First-principles data

Within SCAN, ZnHgS2 in P3m1 (at 2 GPa) is found to have an electron effective mass m* of 0.10 m₀.
Within SevenNet-0 (machine-learned potential), Ti2Al2WRu3 in P4mm is found to have a softest optical mode frequency at q = 0 (negative if unstable) of 62.87 1/cm.
In3AlNAs3 in P3m1 was studied in vdW-DF, where its atomic volume equals 26.1 A^3/atom.
Within r²SCAN, 15R-ZnS is found to have an E_f of -1.00 eV/atom. Experiment gives ZnS (cubic, F-43m) a formation enthalpy of -205.2 kJ/mol (298 K).
Within r2SCAN+D3(BJ), W3ZrS7Te in P3m1 (at 2 GPa) is found to have an atomic volume of 19.0 A^3/atom.
Within BEEF-vdW, GaBPAs in R3m (biaxial ε_∥ = -1.2%, (0001) plane) is found to have an energy relative to the unstrained structure of 3.526 meV per atom and an average in-plane stress (tensile positive) of -2.734 GPa.
Within r²SCAN, Bi2TeO6 in Aea2 (+1.5% biaxial strain in the (001) plane, other dimensions held) is found to have an average in-plane stress (tensile positive) of 3.619 GPa.
Within r²SCAN, TiHf2NbO8 in Cm is found to have a shortest center-to-vertex distance in the Nb coordination polyhedron of 1.988 angstrom and a distance from niobium to the furthest atom in its first coordination sphere of 2.053 angstrom.
CsK2TlCl4 in P2/m was studied in r²SCAN, where its cell parameter a equals 7.917 angstrom, its lattice parameter b equals 4.569 angstrom, its c equals 8.043 angstrom, its crystal density equals 3.366 g cm⁻³, its average distance from each atom to its closest neighbor equals 3.186 angstrom and its angle β between the conventional lattice vectors a and c equals 109.1 degrees.
Cs3AuGe4 in Pmmn (-1.5% uniaxial deformation along [010]) was studied in PBEsol, where its electron effective mass m* equals 0.90 m₀.
GeNH6F in R3m was studied in PBEsol+D3, where its computed direct band gap equals 4.845 eV.
Zr2CrHf2Mn in Cmcm was studied in HSE06 (remark: doubtful: it relaxed to a cell whose proportions differ from the given one's by over 8%), where its computed band gap E_g equals 0.00 eV.
Within WC, Na3Tl3Ga2N6 in P-6 is found to have an average DOS within approximately ±0.4 eV of the Fermi level of 0.557 states/eV per atom.
Within PET-MAD-S 1.6 (machine-learned potential), Fr2PdF6 in Fm-3m is found to have a bulk modulus K of 34 GPa.
Fe4MnGa5 in P4/mmm was studied in MACE-MPA-0 (machine-learned potential), where its atomic volume equals 12.8 A^3/atom.
Within r²SCAN, NiCu4Ag2In2 in C2/m (keeping the AuCu4Ag2In2 lattice) is found to have an average distance from each atom to its closest neighbor of 2.647 angstrom and a mean distance d_avg of the 12 nearest atoms from the Ni site of 2.777 angstrom.